Relaxed structures from a DFT study of the reaction Al(C2H5)3* → Al(C2H5)2* + C2H5* on Al/Rh-terminated RhAl(110) precovered with 4.0 C2H5 per nm²

They can include metastable forms and reference structures, such as a clean host or a free molecule. Learned potentials proposed many of the starting structures, and made any amorphous part.

A slab (Al32C8H20Rh32), relaxed in rev-vdW-DF2 with the first 32 atoms held:
92
Lattice="10.3569 0 0 -3.4523 9.7646 0 0 0 25" pbc="T T F"
Rh 0.863 1.221 6
Al 3.452 1.221 6
Rh 6.042 1.221 6
Al 8.631 1.221 6
Al 0 3.662 6
Rh 2.589 3.662 6
Al 5.178 3.662 6
Rh 7.768 3.662 6
Rh -0.863 6.103 6
Al 1.726 6.103 6
Rh 4.315 6.103 6
Al 6.905 6.103 6
Al -1.726 8.544 6
Rh 0.863 8.544 6
Al 3.452 8.544 6
Rh 6.042 8.544 6
Al 0 0 8.114
Rh 2.589 0 8.114
Al 5.178 0 8.114
Rh 7.768 0 8.114
Rh -0.863 2.441 8.114
Al 1.726 2.441 8.114
Rh 4.315 2.441 8.114
Al 6.905 2.441 8.114
Al -1.726 4.882 8.114
Rh 0.863 4.882 8.114
Al 3.452 4.882 8.114
Rh 6.042 4.882 8.114
Rh -2.589 7.324 8.114
Al 0 7.324 8.114
Rh 2.589 7.324 8.114
Al 5.179 7.324 8.114
Rh 0.839 1.236 10.194
Rh 6.035 1.228 10.181
Rh 7.797 3.642 10.191
Rh 2.586 3.659 10.193
Rh -0.847 6.091 10.177
Rh 4.315 6.106 10.186
Al 6.914 6.107 10.239
Al -1.735 8.543 10.238
Rh 0.871 8.536 10.186
Rh 6.015 8.571 10.181
Al 3.442 1.219 10.268
Al 8.627 1.22 10.301
Al 0.005 3.666 10.308
Al 5.182 3.659 10.266
Al 1.726 6.096 10.263
Al 3.451 8.547 10.251
Rh 6.062 4.888 12.242
Rh -2.576 7.32 12.235
Rh -0.881 9.735 12.243
Rh 2.597 7.321 12.251
Al 5.159 0.027 12.351
Al 1.729 2.443 12.387
Rh 4.318 2.436 12.394
Al 6.905 2.424 12.37
Rh 9.481 2.443 12.432
Al -1.71 4.903 12.4
Rh 0.93 4.921 12.381
Al 3.476 4.863 12.37
Al -0.025 7.301 12.414
Al 5.238 7.314 12.386
Rh 4.264 9.686 12.374
Al 6.891 9.744 12.421
C 0.661 5.475 14.504
H 2.68 7.614 14.476
C 3.732 9.555 14.496
C -0.733 2.347 14.603
C 4.438 2.457 14.586
H 0.527 6.558 14.693
H 6.343 0.452 14.756
H -0.289 5.019 14.812
H 9.747 1.291 14.888
H 5.487 2.299 14.875
H 0.199 2.857 14.876
H 4.216 3.49 14.886
H 8.076 0.225 14.966
H 3.767 0.429 15.111
H 2.479 1.627 15.149
H 8.292 4.017 15.139
H 4.358 7.536 15.082
C 3.455 8.168 15.062
H 7.511 2.432 15.179
H 2.753 5.451 15.176
H 1.934 3.887 15.318
C 3.551 1.482 15.355
C 8.46 2.954 15.377
C 1.788 4.973 15.405
H 3.057 8.22 16.095
H 3.698 1.611 16.445
H 8.641 2.89 16.467
H 1.56 5.188 16.467
